Computed values

| Crystal | Space group | Case | Theory | Remark | Result |
|---|---|---|---|---|---|
| S₂Sr | C2/c, #15 | (010) slab, 4.5 Å thin film | r²SCAN+rVV10 | - | ionization energy 5.2 eV |
| CuNi₃S₈ | R3̄, #148 | Zn substitutional on Ni, sublattice concentration 1/6 | MACE-MPA-0 (machine-learned potential) | - | substitution energy -0.2 eV |
| FeCoPt4Ni2 | I4/mmm | (100) surface, 3.8 Å film | DFT-PBEsol | - | surface energy 2.5 J/m² |
| Ni4Zn3Ge | I4/mmm | - | MACE-MPA-0 (machine-learned potential) | - | elastic constant C44 89.67 GPa; Poisson's ratio (Hill average) 0.341; longitudinal speed of sound in a polycrystal 4.998 km/s; transverse speed of sound in a polycrystal 2.455 km/s; elastic Debye temperature 356.8 K |
| ordered Sc₀.₃₇₅In₀.₂₅Al₀.₃₇₅N | R3m, #160 | Cd substitutional on In (site 2 of 2), 25% Cd-doped | rMS-RPBEl | doubtful | net spin moment of the cell 0.435 μB; largest spin moment on one atom 0.327 μB |
| Mo₃W₄ | R3m, #160 | - | EAM (force field) | - | bulk modulus 294 GPa |
| BaGa₃Si | I4mm, #107 | neutral vacancy on the Ga sublattice (5-fold site), 45-atom host supercell | DFT-r2SCAN | - | mean outward shift of the defect site's first shell of neighbours -0.061 Å; largest shift of a host atom 0.099 Å |
| MgLa2GeO6 | R-3 | Ca substituting for La, 1 in 8 | DFT-HSE06 | - | calculated widest gap near the Fermi level 6.050 eV; calculated gap between filled and empty levels 0.000 eV; net spin moment of the cell 1 μB; largest spin moment on one atom 0.049 μB |
| LaPSc | I4/mmm, #139 | Mg substitutional on Sc, sublattice concentration 1/10 | DFT-PBEsol | - | density of states within about 0.4 eV of the Fermi level 1.124 states/eV per atom |
| MgNaSb | P4/nmm, #129 | Te substitutional on Sb, sublattice concentration 1/16 | DFT-HSE06 | - | substitution energy 0.1 eV |
| Sc2Ti2Sn2O | I4/mmm | Cl substituting for O, 1 in 5 | TM | - | density of states within about 0.4 eV of the Fermi level 0.831 states/eV per atom |
| NiRhSb₂Ti₂ | R3m, #160 | (112̄0) slab, 8.4 Å thin film | DFT-HSE06 | doubtful: it includes the strain energy of another functional's geometry | surface energy 1.4 J/m² |
| Al₂Pd₂Ti₃ | R3̄m, #166 | neutral vacancy on the Ti sublattice (next to 6 Al, 6 Pd and 2 Ti), 28-atom host supercell | PBEsol+DMFT | - | largest lasting moment of a d shell in the paramagnet 0.909 μB; largest instantaneous moment of a d shell 1.805 μB |
| Al₃MnSc₃Si₂ | P31m, #157 | Sb substitutional on Si, sublattice concentration 1/6 | DFT-r2SCAN | not the ground state; doubtful: the cells may differ in a second way, such as a distortion that only some of them made, so their differences needn't come from the stated change | density of states within about 0.4 eV of the Fermi level 0.440 states/eV per atom; spin polarisation near the Fermi level -22.29 %; largest spin moment on one atom 2.521 μB |
| BaINaO₆Sr | F4̄3m, #216 | - | HSEsol | - | volume 14 Å³ per atom |
| Cu3Ge | P63/mmc | (10-11) surface, 12.2 Å film | vdW-DF2 | doubtful: it includes the strain energy of another functional's geometry | surface energy 0.5 J/m² |
| CuFeSi₄Ti₄ | Cm, #8 | - | DFT-PBEsol | - | volume 14 Å³ per atom |
| Ca2VMnO7 | Cm | neutral Ca interstitial, 33-atom cell | DFT-PBEsol | - | calculated gap between filled and empty levels 0.351 eV |
| In₂Pt | - | film, in (101) orientation,, ≈11-Å-thick layer | HSE12 | - | work function 4.4 eV |
| PdSi₂Zr₂ | Immm, #71 | - | r²SCAN+SOC | - | density of states within about 0.2 eV of the Fermi level 0.569 states/eV per atom |
| Mo₂NbS₁₀W₂ | Cm, #8 | ultrathin sheet, 1-layer-thick film | HSEsol | - | density of states within about 0.2 eV of the Fermi level 0.159 states/eV per atom |
| Ge₂IrNiSi₂ | R3̄m, #166 | - | DFT-HSE06 | - | density of states within about 0.4 eV of the Fermi level 0.233 states/eV per atom |
| ordered Hf₀.₅Zr₀.₅Sb₀.₅As₀.₅ | P6₃mc, #186 | neutral Sb on the As site, 32-atom host supercell | r²SCAN+rVV10+SOC | - | density of states within about 0.4 eV of the Fermi level 0.297 states/eV per atom |
| FeSi₂ | P4/mmm, #123 | vanadium substitutional on Si, sublattice concentration 1/16 | r²SCAN+SOC | - | substitution energy 1.0 eV |